We ran HSE06 on tetragonal TaRh2Al (P4/mmm) (-3% uniaxial strain along [110], other dimensions held) and found that its density of states within about 0.2 eV of the Fermi level is 0.354 states/eV per atom, its mean Fermi velocity is 8.191 10⁵ m/s, its energy relative to the unstrained cell is 16.50 meV/atom and its uniaxial stress, positive in tension is -12.70 GPa. When antiperovskite FeCo3N (+2.4% uniaxial strain along [110], other dimensions held) is calculated with HSE06, the density of states within about 0.2 eV of the Fermi level is 0.114 states/eV per atom, the spin polarisation near the Fermi level is -45.25 % and the largest spin moment on one atom is 3.409 μB. We ran r2SCAN on tetragonal Ta3Cr2 (I4/mmm) (+1.2% biaxial strain in the (001) plane) and found that its density of states within about 0.2 eV of the Fermi level is 1.143 states/eV per atom, its energy relative to the unstrained cell is 4.751 meV/atom and its mean in-plane stress, positive in tension is 4.187 GPa. When orthorhombic TiCuGa2 (Cmcm) is calculated with r2SCAN+SOC, the density of states within about 0.2 eV of the Fermi level is 0.591 states/eV per atom.